Compound & Space group & System & Theory & Remark & Result & experiment \\
\hline
NbMoS$_4$ & - & atomically thin sheet & DFT-r2SCAN & - & work function Φ 6.17 eV & - \\
Ca$_4$AgSnN$_2$ & Amm2 & - & DFT (LDA) & - & mean density of states in a window of roughly ±0.2 eV centred on E$_F$ 0.278 states/eV per atom & - \\
RuO2 & P42/mnm & -2% biaxial strain in the (001) plane & DFT-r2SCAN & - & a-axis length 4.394 Å; c-axis length 3.157 Å; density 7.250 g/cm³; nearest-neighbor distance averaged over all atoms 1.910 Å; minimum distance from O to its nearest neighbors 1.910 Å; longest O–neighbour distance in the first coordination sphere 1.981 Å & unstrained RuO2 (tetragonal, P42/mnm): a = 4.51, c = 3.11 Å, density = 6.97 g/cm³ (relative density) \\
C$_8$H$_4$As$_2$ & P2$_1$/c & under 3 GPa pressure & rVV10 & - & cell volume per atom 12.2 A^3/atom & - \\
C$_{14}$H$_8$S$_6$ & P2$_1$/c & under 4 GPa pressure & PET-OMat-S+D3(BJ) (machine-learned potential) & without LO-TO splitting & highest phonon wavenumber at q = 0 (without LO–TO splitting) 3238 cm-1 & - \\
Ti2WP2 & P4/mbm & - & PET-MAD-S 1.6 (machine-learned potential) & - & formation energy from the elements -0.96 eV per atom & - \\
C5H4P2O3Se2 & P-1 & at 2 GPa & r2SCAN+D4 & - & cell volume per atom 13.1 A^3/atom & - \\
Hg$_2$SSe & Pmmn & - & DFT-PBEsol & doubtful & mean density of states in a window of roughly ±0.2 eV centred on E$_F$ 0.469 states/eV per atom & - \\
IBr$_3$ & P$\bar{1}$ & at the lattice parameters of ICl$_3$ & rev-vdW-DF2 & - & calculated E$_g$^dir 0.678 eV & - \\
FeO$_4$ & I$\bar{4}$2m & - & HSE06+D3 & - & calculated E$_g$^dir 2.231 eV; isotropic shear modulus μ (Hill approximation) 3.54 GPa; E$_{Hill}$ 8.61 GPa; C11 11.97 GPa; C12 -1.69 GPa; C13 3.39 GPa & - \\
C$_8$H$_7$NO$_2$ & P2$_1$ & - & DFT (LDA) & - & calculated band gap 2.39 eV & - \\
NbSe & P6$_3$/mmc & - & DFT-PBEsol & - & C13 138.9 GPa; C33 298.4 GPa; C44 155.9 GPa; Poisson's ratio from the Hill-averaged bulk and shear moduli 0.282; v$_L$ (polycrystal) 5.811 km s⁻¹; transverse sound velocity v$_t$ of the polycrystalline aggregate 3.204 km s⁻¹ & - \\
Pb2STe & C2/m & - & WC & - & calculated band gap 0.46 eV & - \\
Sc$_4$P$_3$S & Cmmm & -0.8% equibiaxial strain in (100) & DFT-HSE06 & - & calculated band gap 0.00 eV & - \\
UPt$_2$Ge$_2$ & P4/nmm & - & DFT-PBEsol & - & density 14.23 g/cm³; nearest-neighbor distance averaged over all atoms 2.599 Å; a-axis length 4.255 Å; c-axis length 9.970 Å; first-shell ⟨d⟩ at the Pt site 2.480 Å & a = 4.33, c = 9.752 Å (CaBe2Ge2 type) \\
Hf2VAl & P4/mmm & on the lattice of Hf2VIn & DFT-r2SCAN & - & calculated band gap 0.00 eV & - \\
palmierite-type Sr$_3$V$_2$O$_8$ & - & -1.5% equibiaxial strain in (0001) & DFT-HSE06 & - & conduction-band effective mass 1.86 m0 & - \\
RbKCdTe & F$\bar{4}$3m & - & DFT-PBEsol & - & C44 12.50 GPa; Poisson's ratio from the Hill-averaged bulk and shear moduli 0.258; v$_L$ (polycrystal) 2.594 km s⁻¹; transverse sound velocity v$_t$ of the polycrystalline aggregate 1.482 km s⁻¹; θ$_D$^el 147.7 K & - \\
Y$_6$MoO$_{12}$ & R$\bar{3}$ & - & PET-OMat-S (machine-learned potential) & - & bulk modulus 139 GPa & - \\
Sn2Ge2SeSTe2 & Pm & at 1 GPa & DFT-HSE06 & - & longest Se–neighbour distance in the first coordination sphere 3.017 Å; relative change in volume ΔV/V$_0$ -2.832 % & - \\
ferruccite (NaBF$_4$) & - & uniaxial strain ε = +2.4% along [001] & DFT-PBEsol & - & ΔE vs. the undeformed cell 0.636 meV/atom; applied uniaxial stress (σ > 0 for tension) 1.221 GPa & - \\
La3MnAlS7 & P63 & spins alternating (0001) planes & LDA+U & doubtful: it includes the strain energy of another functional's geometry & energy referenced to the solution from a ferromagnetic initial guess -100.8 meV per Mn atom & - \\
FeCu$_2$ & Fmmm & +1.5% equibiaxial strain in (001) & DFT-PBEsol & not the ground state & calculated band gap 0.00 eV & - \\
PbSe & Cmcm & - & r2SCAN+rVV10 & - & calculated E$_g$^dir 1.173 eV & PbSe (rocksalt, Fm-3m): smallest direct gap = 0.29 eV (300 K) \\